At the DFT-r2SCAN level, MgCoCrS4 in Imma (remark: without LO-TO splitting) shows an ω$_{max}$(Γ) of 408 cm^-1.
According to DFT-r2SCAN, CuAu-ordered InGaP$_{2}$ (at 600 K) has a median mean free path Λ of thermal energy carriers of 200 nm, a κ-weighted median phonon speed of 2.6 km s⁻¹ and a median relaxation time of heat-carrying phonons of 74 ps.